Simulation summary

Within LDA, ordered KBa1.5Sr1.5 (space group No. 160) (remark: doubtful: it includes the strain energy of another functional's geometry) is found to have a formation energy per atom of 0.14 eV/atom.
Within PBE+D3(BJ), Mg4H2O5 (space group No. 164) is found to have a cell parameter a of 3.021 Å, a cell parameter along the c axis of 11.89 Å, a density of 3.166 g/cm^3, a mean nearest-neighbour distance of 1.689 Å and an avg. interlayer spacing of 11.89 Å.
Within PBEsol, the (11-20) surface of CuPt-ordered In2SbAs (space group R3m) (4.4 Å film) is found to have an E_vac − E_VBM of 4.96 eV.
HfZrNiP (space group No. 11) was studied in PET-OMat-S (machine-learned potential), where its atomic volume equals 16.5 A^3/atom.
Within revPBE+D3(BJ), ordered Si0.5Sn0.5 (space group No. 8) is found to have a density of states within about 0.4 eV of the Fermi energy of 0.067 states/eV per atom.
ordered Sc0.5Ga0.5N(10-10) surface (space group No. 166) (5.4 Å thick) was studied in PBE, where its electron affinity equals 2.60 eV.
Within PBEsol, ordered W0.5Mo0.5Si2(001) surface (space group No. 141) (7.8 Å thick) is found to have a vacuum work function of 4.45 eV.
Within r2SCAN, Hf3Ti3Mo2N4 (space group No. 5) is found to have an atomic volume of 13.7 A^3/atom.
Within PBE, trirutile lithium hexafluorotitanate is found to have a formation energy per atom of -3.25 eV/atom.
ordered Cd0.5Zn0.5O(11-20) surface (space group No. 160) (5.1 Å thick) was studied in PBE, where its mean nearest-neighbour distance equals 1.972 Å, its z_max − z_min of the slab's atomic positions equals 3.663 Å and its smallest interatomic separation equals 1.875 Å.
A neutral Sn vacancy in SnGe5Si2 (space group P3m1) (32-atom cell, from the pure elements) was studied in SCAN, where its formation enthalpy equals 1.76 eV.
Within r2SCAN, a Pt_Cu center in CuAu7 (space group No. 225) (1 out of 4) is found to have a density of states within about 0.4 eV of the Fermi energy of 0.279 states/eV per atom.
A Se_i^{0} center in 2H-molybdenum diselenide (24-atom supercell) was studied in PBE+D3(BJ), where its maximum host-atom displacement Δr_max equals 0.305 Å.
A P_Se center in WSSe (space group No. 164) (1 out of 8) was studied in r2SCAN+D3(BJ), where its substitution energy equals 1.24 eV.
Within LDA, In2Te2S (space group Cm) is found to have a density of states within about 0.2 eV of the Fermi energy of 0.133 states/eV per atom.
Within LDA, LaRu3Si2 (space group No. 191) is found to have a density of states within about 0.4 eV of the Fermi energy of 0.918 states/eV per atom.